Computed values

compound & space group & theory & result \\
\hline
CaCu4As2 & R-3m & DFT-r2SCAN & absorptive part of the interband relative permittivity at 3 eV 12; absorptive part of the interband relative permittivity at 5 eV 7.5 \\
Rh$_2$AuBe$_3$ & No. 123 & DFT-r2SCAN & absorptive part of the interband relative permittivity at 0.5 eV 25; absorptive part of the interband relative permittivity at 0.75 eV 46; absorptive part of the interband relative permittivity at 1 eV 38; absorptive part of the interband relative permittivity at 1.25 eV 21; absorptive part of the interband relative permittivity at 1.5 eV 16; absorptive part of the interband relative permittivity at 2 eV 18 \\